DFT results

At the HSE06 level, UKF6 (R-3) shows a theoretical bandgap energy of 4.3 eV.
At the LDA level, Ni2PtFe2Mn (P4mm) (remark: doubtful) shows a theoretical bandgap energy of 0.0 eV.
According to HSE06, γ′-Ni3Al (Pm-3m) has a theoretical bandgap energy of 0.0 eV. In the lab, it shows a band gap of 0 eV (Cu3Au type, a metal, no gap).
According to HSE06, Cu3W (Fm-3m) has a theoretical bandgap energy of 0.0 eV.
According to ωB97X, C2H12B2N2 (P2_1/c) (at 6 GPa) has a theoretical bandgap energy of 12.7 eV.
At the DD-RSH-CAM level, SrAt2 (P-3m1) shows a theoretical bandgap energy of 4.7 eV.
According to WC, CuCo (Pm-3m) (at 10 GPa) has a theoretical bandgap energy of 0.0 eV.
According to HSE06, TiIr (P4/mmm) (+1.8% shear strain between [001] and [100]) has a theoretical bandgap energy of 0.0 eV. Experiment gives unstrained TiIr (phase not stated) a band gap of 0 eV (a metal, no gap).